First-principles data

HSE06 on r2SCAN geometries predicts that an O atom (neighbours In at 2.13 Å (which has 6 O), In at 2.17 Å (6 O), In at 2.21 Å (5 O), In at 2.31 Å (6 O); 2.37 Å from the defect) at an O vacancy holding one H (charge +1; as H on metal; the missing O was bonded to 4 In; nearest metals In at 2.0 Å, In at 2.4 Å, In at 2.5 Å, In at 2.6 Å and In at 3.4 Å) in amorphous In2O3 (a-In2O3) (remark: such values missed their lab check; a learned potential made the glass) has an oxygen-17 quadrupolar coupling C_Q of 1.22 MHz and an electric field gradient asymmetry parameter of 0.21.
r2SCAN gives an O atom (bonded to 2 In and 2 Zn; 3.42 Å from the defect) at an O vacancy holding one H (charge -1; as H on metal; the missing O was bonded to 1 In, 1 Ga and 2 Zn; nearest metals Ga at 2.0 Å, Zn at 2.1 Å, Zn at 2.1 Å, In at 2.5 Å and Ga at 3.3 Å) in a-InGaZnO (In:Ga:Zn = 3:1:2) (remark: such values missed their lab check; a learned potential made the glass; it may ionize in a larger cell; metals trap two of the electrons, and in HSE06 such forms are almost never as stable as charge +1; the sign means little, as η is near 1) an oxygen-17 quadrupolar coupling C_Q of -1.55 MHz and an electric field gradient asymmetry parameter of 0.98.
r2SCAN predicts that an O atom (bonded to 2 In and 1 Zn; 2.54 Å from the defect) at interstitial H (charge -1; as H on metal; nearest metals Zn at 1.6 Å, In at 1.9 Å, Zn at 2.7 Å, Zn at 3.0 Å and Zn at 3.1 Å) in amorphous In-Zn-O with In:Zn = 1:3 (remark: such values missed their lab check; a learned potential made the glass; usually not the lowest form at this charge) has an oxygen-17 quadrupolar coupling C_Q of 5.09 MHz and an electric field gradient asymmetry parameter of 0.48.
r2SCAN predicts that an O atom (bonded to 1 Ga and 2 Zn; 3.44 Å from the defect) at two interstitial H from a split H2 (charge 0; as one H on metal and a hydroxyl; the metals nearest to either H are Zn at 1.7 Å, Zn at 1.7 Å, Zn at 2.3 Å, Ga at 2.4 Å and Ga at 2.6 Å) in low-density a-InGaZnO4 model with ρ = 5.53 g·cm⁻³ (remark: such values missed their lab check; a learned potential made the glass) has an oxygen-17 quadrupolar coupling C_Q of 5.50 MHz and an electric field gradient asymmetry parameter of 0.37.
LAK on r2SCAN geometries predicts that an O atom (bonded to 3 In; 3.14 Å from the defect) at an O vacancy holding two H (charge +2; as one H on metal and a hydroxyl; the missing O was bonded to 2 Ga and 1 Zn; nearest metals Ga at 1.8 Å, Zn at 1.9 Å, Ga at 2.8 Å, Ga at 3.2 Å and In at 3.5 Å) in a-InGaZnO (In:Ga:Zn = 10:1:1) (remark: such values missed their lab check; a learned potential made the glass; the sign means little, as η is near 1) has an oxygen-17 quadrupolar coupling C_Q of 4.00 MHz.
LAK on r2SCAN geometries gives an O atom (bonded to 2 Ga and 1 Zn; 2.50 Å from the defect) at an O vacancy (charge +2; the missing O was bonded to 3 Ga; nearest metals Ga at 2.3 Å, Ga at 2.3 Å, Ga at 2.9 Å, Ga at 3.0 Å and Zn at 3.3 Å) in amorphous Ga-Zn oxide (Ga:Zn = 5:1) (remark: such values missed their lab check; a learned potential made the glass; includes a lasting rearrangement of the glass) an oxygen-17 quadrupolar coupling C_Q of 6.50 MHz.
HSE06 on r2SCAN geometries gives an O atom (bonded to 2 Ga and 1 Zn; 3.57 Å from the defect) at an O vacancy holding one H (charge +1; as H on metal; the missing O was bonded to 2 Ga and 1 Zn; nearest metals Ga at 1.9 Å, Ga at 2.0 Å, Zn at 2.6 Å, Zn at 3.0 Å and Zn at 3.4 Å) in amorphous Ga-Zn-O with Ga:Zn = 1:5 (remark: such values missed their lab check; a learned potential made the glass) an oxygen-17 quadrupolar coupling C_Q of 5.58 MHz.
HSE06 on r2SCAN geometries gives an O atom (bonded to 1 In, 1 Ga and 1 Zn; 2.81 Å from the defect) at an O vacancy (charge 0; the missing O was bonded to 2 In and 2 Zn; nearest metals Zn at 1.4 Å, In at 1.8 Å, Zn at 2.3 Å, In at 3.1 Å and Zn at 3.2 Å) in a-InGaZnO (In:Ga:Zn = 1:3:2) (remark: such values missed their lab check; a learned potential made the glass; the sign means little, as η is near 1) an oxygen-17 quadrupolar coupling C_Q of 4.99 MHz.
LAK on r2SCAN geometries predicts that an O atom (of a hydroxyl; neighbours In at 2.13 Å (which has 6 O), In at 2.24 Å (6 O); H at 0.975 Å; 0.98 Å from the defect) at interstitial H (charge +1; as a hydroxyl; nearest metals In at 2.6 Å, In at 2.6 Å, In at 2.8 Å, Zn at 2.9 Å and Zn at 3.1 Å) in amorphous In-Zn-O with In:Zn = 1:1 (remark: such values missed their lab check; a learned potential made the glass) has an oxygen-17 quadrupolar coupling C_Q of -6.10 MHz and an electric field gradient asymmetry parameter of 0.55.
HSE06 on r2SCAN geometries gives an O atom (bonded to 2 In and 1 Ga; 2.87 Å from the defect) at an O vacancy (charge +2; the missing O was bonded to 3 In and 1 Zn; nearest metals In at 2.2 Å, In at 2.4 Å, Zn at 2.7 Å, In at 2.7 Å and Zn at 2.9 Å) in amorphous In-Ga-Zn oxide (In:Ga:Zn = 3:1:1) (remark: such values missed their lab check; a learned potential made the glass) an oxygen-17 quadrupolar coupling C_Q of -4.23 MHz.
LAK on r2SCAN geometries predicts that an O atom (bonded to 3 In and 1 Ga at 1.92 to 2.33 Å) in amorphous In-Ga oxide (In:Ga = 3:1) (defect-free, quenched sample 6) (remark: such values missed their lab check; a learned potential made the glass; the sign means little, as η is near 1) has an oxygen-17 quadrupolar coupling C_Q of -1.26 MHz.
LAK on r2SCAN geometries gives an O atom (bonded to 2 In and 2 Zn; 2.85 Å from the defect) at an O vacancy holding one H (charge +1; as H on metal; the missing O was bonded to 5 Zn; nearest metals Zn at 1.9 Å, Zn at 2.0 Å, Zn at 2.1 Å, Zn at 2.4 Å and Zn at 2.5 Å) in amorphous In-Zn-O with In:Zn = 1:2 (remark: such values missed their lab check; a learned potential made the glass) an oxygen-17 quadrupolar coupling C_Q of -1.67 MHz.
HSE06 on r2SCAN geometries predicts that an O atom (bonded to 1 Ga and 3 Zn; to 1 Ga and 2 Zn without the defect; 3.51 Å from the defect) at interstitial H (charge -1; as a hydroxyl; nearest metals Zn at 2.4 Å, Zn at 2.5 Å, Zn at 2.6 Å, Zn at 2.6 Å and Ga at 3.2 Å) in amorphous Ga-Zn oxide (Ga:Zn = 1:2) (remark: such values missed their lab check; a learned potential made the glass; metals trap two of the electrons, and in HSE06 such forms are almost never as stable as charge +1; includes a lasting rearrangement of the glass) has an oxygen-17 quadrupolar coupling C_Q of -2.44 MHz.
r2SCAN with semicore states gives an O atom (bonded to 2 In and 2 Zn at 1.90 to 2.18 Å) in a-InGaZnO (In:Ga:Zn = 5:1:3) (melt-quench model no. 6, without defects) (remark: such values missed their lab check; a learned potential made the glass) an oxygen-17 quadrupolar coupling C_Q of 1.19 MHz.
LAK on r2SCAN geometries gives an O atom (bonded to 2 Ga and 1 Zn at 1.83 to 2.01 Å) in amorphous Ga-Zn-O with Ga:Zn = 1:1 (melt-quench model no. 7, without defects) (remark: such values missed their lab check; a learned potential made the glass) an oxygen-17 quadrupolar coupling C_Q of 4.59 MHz.
r2SCAN with semicore states gives an O atom (bonded to 2 In and 2 Ga at 1.90 to 2.38 Å) in amorphous In-Ga-O with In:Ga = 1:2 (melt-quench model no. 6, without defects) (remark: such values missed their lab check; a learned potential made the glass) an oxygen-17 quadrupolar coupling C_Q of -2.30 MHz.
LAK on r2SCAN geometries gives an O atom (bonded to 1 In and 2 Ga; 3.22 Å from the defect) at interstitial H (charge -1; as H on metal; nearest metals Ga at 1.7 Å, Ga at 1.8 Å, Ga at 2.6 Å, Zn at 2.7 Å and In at 3.1 Å) in a-InGaZnO (In:Ga:Zn = 1:4:1) (remark: such values missed their lab check; a learned potential made the glass; usually not the lowest form at this charge) an oxygen-17 quadrupolar coupling C_Q of 5.36 MHz.
r2SCAN with semicore states gives an O atom (bonded to 2 In and 1 Ga at 1.83 to 2.09 Å) in a-InGaZnO (In:Ga:Zn = 2:1:3) (melt-quench model no. 7, without defects) (remark: such values missed their lab check; a learned potential made the glass) an oxygen-17 quadrupolar coupling C_Q of 3.94 MHz.
HSE06 on r2SCAN geometries gives an O atom (bonded to 2 In and 1 Ga; 2.31 Å from the defect) at interstitial H (charge -1; as a hydroxyl; nearest metals Ga at 2.6 Å, In at 2.7 Å, In at 2.9 Å, In at 2.9 Å and Ga at 2.9 Å) in amorphous In-Ga-O with In:Ga = 1:1 (remark: such values missed their lab check; a learned potential made the glass; metals trap two of the electrons, and in HSE06 such forms are almost never as stable as charge +1) an oxygen-17 quadrupolar coupling C_Q of 6.07 MHz.
r2SCAN gives an O atom (bonded to 1 In and 2 Zn; 3.76 Å from the defect) at an O vacancy holding one H (charge +1; as H on metal; the missing O was bonded to 4 Zn; nearest metals Zn at 2.0 Å, Zn at 2.0 Å, Zn at 2.9 Å, Zn at 2.9 Å and Zn at 3.3 Å) in amorphous In-Ga-Zn oxide (In:Ga:Zn = 1:3:6) (remark: such values missed their lab check; a learned potential made the glass) an oxygen-17 quadrupolar coupling C_Q of 5.10 MHz and an electric field gradient asymmetry parameter of 0.14.
LAK on r2SCAN geometries gives an O atom (bonded to 1 Ga and 2 Zn; 3.36 Å from the defect) at an O vacancy (charge 0; the missing O was bonded to 1 In and 2 Ga; nearest metals In at 1.7 Å, Ga at 1.8 Å, Ga at 2.6 Å, Ga at 3.1 Å and In at 3.8 Å) in a-InGaZnO (In:Ga:Zn = 3:2:1) (remark: such values missed their lab check; a learned potential made the glass) an oxygen-17 quadrupolar coupling C_Q of -4.49 MHz.
LAK on r2SCAN geometries predicts that an O atom (bonded to 3 Ga; 3.37 Å from the defect) at interstitial H (charge -1; as a hydroxyl; nearest metals Ga at 2.4 Å, Zn at 2.7 Å, Ga at 2.7 Å, Ga at 3.0 Å and Zn at 3.1 Å) in amorphous Ga-Zn-O with Ga:Zn = 2:1 (remark: such values missed their lab check; a learned potential made the glass; metals trap two of the electrons) has an oxygen-17 quadrupolar coupling C_Q of 5.34 MHz.
LAK on r2SCAN geometries gives an O atom (bonded to 4 Ga; 3.53 Å from the defect) at interstitial H (charge +1; as a hydroxyl; nearest metals Ga at 2.3 Å, Ga at 2.6 Å, Ga at 2.8 Å, Ga at 2.8 Å and Ga at 2.8 Å) in amorphous In-Ga oxide (In:Ga = 1:5) (remark: such values missed their lab check; a learned potential made the glass) an oxygen-17 quadrupolar coupling C_Q of -4.44 MHz.
r2SCAN gives an O atom (bonded to 3 In and 1 Zn; 3.15 Å from the defect) at an O vacancy (charge 0; the missing O was bonded to 3 In and 1 Zn; nearest metals In at 1.6 Å, In at 2.1 Å, In at 2.4 Å, Zn at 2.7 Å and In at 3.7 Å) in amorphous In-Zn-O with In:Zn = 2:1 (remark: such values missed their lab check; a learned potential made the glass; it may ionize in a larger cell; the sign means little, as η is near 1) an oxygen-17 quadrupolar coupling C_Q of -2.39 MHz and an electric field gradient asymmetry parameter of 0.97.